BiCdSb (P1, No. 1), neutral Bi_{Cd} center (site 2 of 2), supercell size: 36 atoms; r2SCAN; near-Fermi-level density of states (DOS, window half-width ≈ 0.4 eV) 0.391 states/eV per atom
PdNi2Si3 (P4mm), Sn substituting for Si (site 1 of 6), 1 in 24; r2SCAN+SOC; near-Fermi-level density of states (DOS, window half-width ≈ 0.4 eV) 0.292 states/eV per atom
TaHf2S5Te (P3m1, No. 156); HSE12s; near-Fermi-level density of states (DOS, window half-width ≈ 0.4 eV) 0.278 states/eV per atom
AlTa4C3 MAX phase, Cd_{Al} center, Cd doping level: 16.7%; r2SCAN; near-Fermi-level density of states (DOS, window half-width ≈ 0.4 eV) 0.278 states/eV per atom
Ni7Ru (Fm-3m, No. 225), Cu_{Ru} center, substitution level 1/4; PBEsol; near-Fermi-level density of states (DOS, window half-width ≈ 0.4 eV) 1.545 states/eV per atom; spin polarization near EF -35.21 %; net spin magnetic moment per cell 15.78 Bohr magnetons; largest single-site spin moment (m_max) 0.778 Bohr magnetons
AlRh3 (P4/mbm, No. 127); HISS; near-Fermi-level density of states (DOS, window half-width ≈ 0.4 eV) 0.458 states/eV per atom
AuNb2Ta3 (Cmmm, No. 65); HSE06; near-Fermi-level density of states (DOS, window half-width ≈ 0.4 eV) 0.653 states/eV per atom; alloy formation enthalpy from the Cmmm parent compounds Nb5Au and Ta5Au -26.20 meV per atom
AlRu2Nb2 (C2/m, No. 12); r2SCAN; near-Fermi-level density of states (DOS, window half-width ≈ 0.4 eV) 0.756 states/eV per atom
Zr4NbZn5 (P4/mmm); r2SCAN+SOC; near-Fermi-level density of states (DOS, window half-width ≈ 0.4 eV) 0.544 states/eV per atom
Zr4C3Si (P63/mmc, No. 194), neutral V_{Si} center, supercell size: 64 atoms; HISS (remark: doubtful); near-Fermi-level density of states (DOS, window half-width ≈ 0.4 eV) 0.187 states/eV per atom
AlGaPdRu (F-43m, No. 216), Ni_{Al} center, Ni doping level: 25%; PBEsol; near-Fermi-level density of states (DOS, window half-width ≈ 0.4 eV) 0.577 states/eV per atom
Al5NbTi4 (Cm, No. 8), Cd_{Al} center (next to 6 Al, 2 Nb and 4 Ti), substitution level 1/15; r2SCAN+rVV10; near-Fermi-level density of states (DOS, window half-width ≈ 0.4 eV) 0.712 states/eV per atom
ScYSe2 (P4/mmm, No. 123); LDA; near-Fermi-level density of states (DOS, window half-width ≈ 0.4 eV) 0.623 states/eV per atom
Cd2Pd5Ag (I4/mmm, No. 139); OFR2; near-Fermi-level density of states (DOS, window half-width ≈ 0.4 eV) 0.631 states/eV per atom
Mg4In3 (P63/m), Pb substituting for Mg (next to 9 In and 3 Mg), 1 in 16; r2SCAN+SOC; near-Fermi-level density of states (DOS, window half-width ≈ 0.4 eV) 0.410 states/eV per atom
Al3Pd2Hf3 (P-62m, No. 189); HSE12s; near-Fermi-level density of states (DOS, window half-width ≈ 0.4 eV) 0.449 states/eV per atom
La6IrTe2 (P31m), neutral Te vacancy, 27-atom cell; HSE06; near-Fermi-level density of states (DOS, window half-width ≈ 0.4 eV) 0.901 states/eV per atom
ZrRuAl (P31m), Zn substituting for Al, 1 in 9; PBEsol; near-Fermi-level density of states (DOS, window half-width ≈ 0.4 eV) 0.694 states/eV per atom
Ni5Nb (F-43m, No. 216), Mo_{Nb} center, substitution level 1/4; PBEsol; near-Fermi-level density of states (DOS, window half-width ≈ 0.4 eV) 0.918 states/eV per atom
Al2InP2Sb (P3m1, No. 156), Si_{P} center (next to 3 Al and 1 In), Si doping level: 12.5%; r2SCAN-L; near-Fermi-level density of states (DOS, window half-width ≈ 0.4 eV) 0.093 states/eV per atom
NiAs-type AlP (P63/mmc); PBEsol; near-Fermi-level density of states (DOS, window half-width ≈ 0.4 eV) 0.197 states/eV per atom
AlPt2CaGe (P4/nmm, No. 129), neutral Ge_{Al} center, supercell size: 30 atoms; r2SCAN; near-Fermi-level density of states (DOS, window half-width ≈ 0.4 eV) 0.499 states/eV per atom
BiSc2Se (R3m, No. 160), neutral V_{Sc} center (site 2 of 2), supercell size: 28 atoms; r2SCAN; near-Fermi-level density of states (DOS, window half-width ≈ 0.4 eV) 0.531 states/eV per atom
Sn6GaBa2 (Fm-3m, No. 225), Ge_{Ga} center, substitution level 1/4; PBEsol; near-Fermi-level density of states (DOS, window half-width ≈ 0.4 eV) 0.521 states/eV per atom